| Formula | Symmetry | Case | expt. | Theory | Remark | Result |
|---|---|---|---|---|---|---|
| PbCd3S2Se2 | Cm | +2% biaxial strain in the (100) plane, other dimensions held | - | DFT-PBEsol | - | conduction-band effective mass 0.26 m0 |
| HfZr3S8 | P-43m, cubic | - | - | DFT (LDA) | - | calculated bandgap 0.72 eV |
| La2VCrO6 | P4/mmm | - | - | DFT-r2SCAN | doubtful: it includes the strain energy of another functional's geometry | E_f -3.20 eV atom⁻¹ |
| Au3PdCu4Sn4 | Amm2, orthorhombic | ε_[100] = -1.5%, uniaxial | - | DFT-PBE | - | volume 18.2 Å3/atom |
| Ni4SiGe3 | Pm, monoclinic | - | - | DFT-PBE | - | density of states within about 0.2 eV of the Fermi energy 0.298 states/eV per atom |
| Sn4S5Se3 | Cm, monoclinic | 1 GPa | - | PBE+D3(BJ) | - | length of lattice vector a 24.02 Å; unit cell dimension b 3.718 Å; c lattice constant 6.425 Å; density ρ 5.231 g/cm³; ⟨d_NN⟩ 2.614 Å; minimum distance from Se to its nearest neighbors 2.688 Å |
| BAlSb2 | P-4m2, tetragonal | ε_[110] = +1.2%, uniaxial | - | DFT-PBE | - | lowest ω_opt(Γ) (< 0 if imaginary) 73.58 cm-1 |
| VSn2S5Se | P3m1, trigonal | ε_[1-100] = -1.6%, uniaxial | - | rev-vdW-DF2 | - | net magnetic moment μ 0.11 μ_B/atom |
| CoNi4Si10 | Immm, orthorhombic | - | - | DFT (LDA) | doubtful: it includes the strain energy of another functional's geometry | E_f -0.49 eV atom⁻¹ |
| M-type LuTaO4 | C2/c | - | - | DFT-r2SCAN | - | shortest interatomic distance involving Ta 1.868 Å |
| AuAgI2 | R3m, rhombohedral | - | - | MACE-MPA-0 (machine-learned potential) | - | E_f -0.24 eV atom⁻¹ |
| W2Mg3 | Fmmm | - | - | PET-OMAD-S (machine-learned potential) | without LO-TO splitting | ω_max(Γ) 281 cm-1 |
| Si2GeSn | P3m1, trigonal | ε_[11-20] = -0.8%, uniaxial | - | DFT-PBEsol | - | volume 23.9 Å3/atom |
| Ti3Mo3C2N4 | P-3m1, trigonal | - | - | PET-MAD-S 1.6 (machine-learned potential) | - | G_H 172.6 GPa; E_Hill 429.5 GPa; elastic modulus C11 468.5 GPa; elastic modulus C12 136.1 GPa; elastic modulus C13 188.3 GPa; elastic modulus C33 582.7 GPa |
| SnZrO3 | P4mm, tetragonal | - | - | DFT-r2SCAN | - | calculated bandgap 1.62 eV |
| GeSi3 | P-4m2, tetragonal | biaxially strained by -3% in the (100) plane | - | DFT-r2SCAN | - | strain energy 25.58 meV/atom; mean in-plane normal stress in the tension-positive convention -6.735 GPa |
| NiSb | P63/mmc, hexagonal | hexagonal wurtzite as starting point | NiSb (γ, P63/mmc): formation enthalpy -66.2 kJ/mol | DFT-PBE | - | E_f 0.05 eV atom⁻¹ |
| Co2BeGa | Fm-3m, cubic | - | - | DFT (LDA) | - | ⟨v_F⟩ 4.058 10⁵ m/s |
| SnTaS4 | P3m1 | - | - | PBE+D3(BJ) | - | calculated bandgap 0.00 eV |
| FeRuVO6 | P42nm, tetragonal | - | - | PBE+U | - | volume 10.6 Å3/atom |
| WRe3O12 | Pmm2, orthorhombic | - | - | rVV10 | - | density ρ 7.700 g/cm³; ⟨d_NN⟩ 1.821 Å; length of lattice vector a 3.775 Å; unit cell dimension b 3.799 Å; c lattice constant 14.05 Å; average of the 5 shortest interatomic distances from the Re site 1.889 Å |
| Hf2Zr3S7Se3 | P3m1, trigonal | - | - | LAK | - | conduction-band effective mass 0.72 m0 |
| InSc2N3 | P3m1, trigonal | - | - | DFT-PBE | doubtful: it includes the strain energy of another functional's geometry | E_f -1.04 eV atom⁻¹ |
| In3Ni2 | P-3m1, trigonal | - | - | DFT-PBE | - | density of states within about 0.2 eV of the Fermi energy 0.344 states/eV per atom; direction-averaged Drude plasma frequency 4.995 eV; unscreened plasma energy in the basal plane 5.346 eV; ħω_p,c 4.207 eV; direction-averaged resistivity scaling figure of merit (ρ_0λ) 14.63 10⁻¹⁶ Ω m²; basal-plane ρλ 13.00 10⁻¹⁶ Ω m² |